DFT results

r2SCAN gives an In atom (bonded to 5 O; 2.75 Å from the defect) at an O vacancy holding two H (charge +2; as one H on metal and a hydroxyl; the missing O was bonded to 1 Ga and 2 Zn; nearest metals Ga at 1.8 Å, Zn at 2.5 Å, Zn at 2.8 Å, In at 3.1 Å and Ga at 3.7 Å) in low-density amorphous InGaZnO4 (4.75 g/cm³) (remark: such values missed their lab check, which had only other elements; a learned potential made the glass) a C_Q(¹¹⁵In) of 198 MHz and an asymmetry ηQ of the quadrupole coupling tensor of 0.63.